DFT results

LDA gives the (11-20) surface of In<sub>2</sub>AlNP<sub>2</sub> (P3m1, No. 156) (7.7 Å slab) a CBM depth below vacuum of 4.67 eV. PBEsol+D3(BJ) gives the (11-20) surface of LiCuCl<sub>2</sub> (P3m1, No. 156) (5.8 Å slab) a CBM depth below vacuum of 2.43 eV. PBEsol gives the (11-20) surface of CaCuP (P6<sub>3</sub>/mmc, No. 194) (8.0 Å slab) a CBM depth below vacuum of 2.91 eV. HSE06@PBE gives a free-standing 2D crystal of WMoS<sub>2</sub>Se<sub>2</sub> (Cm, No. 8) (N = 2 layers) (remark: doubtful) a CBM depth below vacuum of 3.71 eV. HSE06 predicts that the (110) surface of GaSb (17.1 Å slab) has a CBM depth below vacuum of 3.71 eV. Measurements on the (110) surface of GaSb (F-43m) find an electron affinity of 4.06 eV (single crystal, (110) face, photoelectric threshold minus gap). HSE03 gives a free-standing 2D crystal of Y<sub>2</sub>Se<sub>3</sub> (R-3m, No. 166) (N = 3 layers) a CBM depth below vacuum of 4.58 eV. HSE06@PBE predicts that the (100) surface of Ga<sub>5</sub>AsSb<sub>4</sub> (I-4, No. 82) (19.0 Å slab) has a CBM depth below vacuum of 3.90 eV. LDA gives the (010) surface of SiO<sub>2</sub> (Cc, No. 9) (4.4 Å slab) a CBM depth below vacuum of 2.80 eV. In the lab, SiO2 (amorphous) shows an electron affinity of 0.9 eV (298 K). HSE06@PBE gives a free-standing 2D crystal of In<sub>2</sub>PBr (Pmn2<sub>1</sub>, No. 31) (N = 2 layers) a CBM depth below vacuum of 5.23 eV. LDA gives the (11-20) surface of YSc<sub>2</sub>AlN<sub>4</sub> (R3m, No. 160) (6.4 Å slab) a CBM depth below vacuum of 2.60 eV. PBEsol predicts that the (11-20) surface of BeCdSSe (R3m, No. 160) (3.9 Å slab) has a CBM depth below vacuum of 3.50 eV. PBE predicts that the (010) surface of Sn<sub>3</sub>GeSi<sub>2</sub> (Imm2, No. 44) (film thickness: 8.6 Å, termination: H) has a CBM depth below vacuum of 4.07 eV. HSE06@PBE gives a sheet of W2Te3S (Cm) (1 layer) a CBM depth below vacuum of 3.34 eV. revPBE+D3(BJ) predicts that the (100) surface of Ga<sub>2</sub>AsCl (Pmn2<sub>1</sub>, No. 31) (7.9 Å slab) has a CBM depth below vacuum of 3.88 eV. PW91 gives the (11-20) surface of Ga<sub>2</sub>AlSb<sub>3</sub> (P3m1, No. 156) (4.4 Å slab) a CBM depth below vacuum of 3.63 eV. PBE+D4 predicts that the (001) surface of carobbiite (KF) (16.3 Å slab) has a CBM depth below vacuum of 0.59 eV.